When lead substituting for phosphorus (PbP) (site 4 of 5) in ordered NbAs0.125P0.875 (space group No. 38) (1-in-14 replacement) is calculated with PBEsol, the density of states within about 0.4 eV of the Fermi level is 0.384 states/eV per atom.
We ran PBEsol on CaLa2Ag2Al7 (space group R3m) and found that its density of states within about 0.4 eV of the Fermi level is 0.437 states/eV per atom and its energy of mixing from Ca3Ag2Al7 and La3Ag2Al7 in the R-3m structure is 4.628 meV/atom.
We ran LDA on L12 Ni3V and found that its density of states within about 0.4 eV of the Fermi level is 1.258 states/eV per atom, its spin polarisation near the Fermi level is 45.55 % and its largest spin moment on one atom is 0.822 μB.
When arsenic substituting for selenium (AsSe) (site 9 of 10) in Sn2Ti2TaSe10 (space group No. 156) (1-in-30 replacement) is calculated with HSE06+D3(BJ), the density of states within about 0.4 eV of the Fermi level is 0.221 states/eV per atom.
When PdIrCa2N2 (space group No. 47) is calculated with mBEEF, the density of states within about 0.4 eV of the Fermi level is 0.412 states/eV per atom.
When HgPd5Se (space group No. 123) is calculated with r2SCAN, the density of states within about 0.4 eV of the Fermi level is 0.359 states/eV per atom.
When ordered Ta0.5Nb0.5MoSe4 (space group No. 8) is calculated with rev-vdW-DF2, the density of states within about 0.4 eV of the Fermi level is 0.573 states/eV per atom and the energy of mixing from TaMoSe4 and NbMoSe4 in the C2/m structure is 0.083 meV/atom.
We ran PBEsol on Rh4NiFe15Ta4 (space group No. 160) and found that its density of states within about 0.4 eV of the Fermi level is 1.085 states/eV per atom, its spin polarisation near the Fermi level is -3.18 % and its largest spin moment on one atom is 1.800 μB.
We ran r2SCAN on phosphorus substituting for oxygen (PO) (next to 4 Lu) in Ir2Lu2O7 (space group No. 227) (1-in-28 replacement) and found that its density of states within about 0.4 eV of the Fermi level is 0.414 states/eV per atom.
When iron substituting for manganese (FeMn) in PdMnTe (space group No. 160) (1-in-8 replacement) is calculated with r2SCAN, the density of states within about 0.4 eV of the Fermi level is 0.165 states/eV per atom, the spin polarisation near the Fermi level is 55.32 %, the net spin moment of the cell is 1.213 μB and the largest spin moment on one atom is 4.296 μB.
We ran HSE06 on lithium substituting for nickel (LiNi) in NiLaO3 (space group No. 167) (1-in-8 replacement) and found that its density of states within about 0.4 eV of the Fermi level is 0.071 states/eV per atom, its spin polarisation near the Fermi level is 99.49 %, its net spin moment of the cell is 5 μB and its largest spin moment on one atom is 1.429 μB.
When yttrium substituting for strontium (YSr) in Al9CaSr2 (space group No. 166) (1-in-8 replacement) is calculated with HSE06, the density of states within about 0.4 eV of the Fermi level is 0.349 states/eV per atom.
When a neutral cobalt vacancy (VCo) in CoZrC (space group No. 189) (supercell of 27 atoms) is calculated with r2SCAN, the density of states within about 0.4 eV of the Fermi level is 0.265 states/eV per atom, the spin polarisation near the Fermi level is -2.60 %, the net spin moment of the cell is 9.07 μB and the largest spin moment on one atom is 1.345 μB.
We ran PBEsol on scandium substituting for barium (ScBa) in TaBaSe3 (space group No. 194) (1-in-6 replacement) and found that its density of states within about 0.4 eV of the Fermi level is 0.472 states/eV per atom.
We ran r2SCAN on bismuth substituting for tellurium (Bi(Te)) (next to 2 V and 1 Zr) in a sheet of VZr2S4Te2 (1-in-6 replacement) and found that its density of states within about 0.4 eV of the Fermi level is 0.247 states/eV per atom, its spin polarisation near the Fermi level is 64.11 %, its net spin moment of the cell is 4.667 μB and its largest spin moment on one atom is 1.734 μB.
We ran r2SCAN on gallium substituting for silicon (GaSi) (site 2 of 3) in SiC (space group No. 5) (1-in-15 replacement) and found that its density of states within about 0.4 eV of the Fermi level is 0.141 states/eV per atom.
When gallium substituting for indium (GaIn) in InAu5Mn (space group No. 123) (1-in-4 replacement) is calculated with HSE06, the density of states within about 0.4 eV of the Fermi level is 0.289 states/eV per atom, the spin polarisation near the Fermi level is -10.52 %, the net spin moment of the cell is 19.27 μB and the largest spin moment on one atom is 4.635 μB.
When germanium substituting for antimony (GeSb) (site 2 of 2) in Y6As2Sb3Bi (space group No. 2) (1-in-12 replacement) is calculated with PBEsol, the density of states within about 0.4 eV of the Fermi level is 0.201 states/eV per atom.
We ran PBEsol on In2SnGeTe4 (space group P2/m) and found that its density of states within about 0.4 eV of the Fermi level is 0.410 states/eV per atom.
We ran AM05 on Li substituting for Ti (6-fold site) in Ti3C2Si (space group P63/mmc) (16.7% Li) and found that its density of states within about 0.4 eV of the Fermi level is 0.343 states/eV per atom.
When Ni8YLa3 (space group No. 8) is calculated with LDA, the density of states within about 0.4 eV of the Fermi level is 0.649 states/eV per atom.
When tantalum substituting for arsenic (TaAs) in Ag3AsO4 (space group No. 218) (with 12.5% tantalum) is calculated with TM, the density of states within about 0.4 eV of the Fermi level is 0.302 states/eV per atom.
When W substituting for V in TaNb2VN4 (space group P-6m2) (1 in 4) is calculated with HSE06, the density of states within about 0.4 eV of the Fermi level is 0.084 states/eV per atom.
We ran r2SCAN on InPd2Dy (space group No. 225) and found that its density of states within about 0.4 eV of the Fermi level is 1.453 states/eV per atom, its spin polarisation near the Fermi level is -66.25 % and its largest spin moment on one atom is 4.844 μB.
We ran PBEsol on a neutral scandium vacancy (VSc) in IrFe3Sc2 (space group No. 166) (supercell of 24 atoms) and found that its density of states within about 0.4 eV of the Fermi level is 0.936 states/eV per atom, its spin polarisation near the Fermi level is -17.90 %, its net spin moment of the cell is 19.25 μB and its largest spin moment on one atom is 1.885 μB.
We ran v2-sregTM on a neutral O interstitial in ScTiO (space group P4/nmm) (24-atom cell) and found that its density of states within about 0.4 eV of the Fermi level is 0.665 states/eV per atom.
When rhodium substituting for iridium (RhIr) (next to 8 Ir and 4 Ni) in Ni4Ir3 (space group No. 139) (1-in-15 replacement) is calculated with PBEsol, the density of states within about 0.4 eV of the Fermi level is 1.555 states/eV per atom.
When a neutral Nb-on-Ta antisite in TaNb2W3C3 (space group P3m1) (36-atom cell) is calculated with r2SCAN+SOC, the density of states within about 0.4 eV of the Fermi level is 0.352 states/eV per atom.
When a neutral N interstitial in Ta2Ge (space group I4/mcm) (24-atom cell) is calculated with r2SCAN, the density of states within about 0.4 eV of the Fermi level is 0.524 states/eV per atom.
We ran PBEsol on neutral antisite vanadium on the nickel sublattice (site 5 of 5) in Ni14MnV (space group No. 123) (supercell of 32 atoms) and found that its density of states within about 0.4 eV of the Fermi level is 1.384 states/eV per atom, its spin polarisation near the Fermi level is -8.87 %, its net spin moment of the cell is 10.21 μB and its largest spin moment on one atom is 2.819 μB.
We ran HSE06 on ordered Hf0.5Ti3.5CN (space group No. 25) and found that its density of states within about 0.4 eV of the Fermi level is 0.392 states/eV per atom.
We ran HSE06 on SnNi2LuLa (space group No. 65) and found that its density of states within about 0.4 eV of the Fermi level is 0.411 states/eV per atom.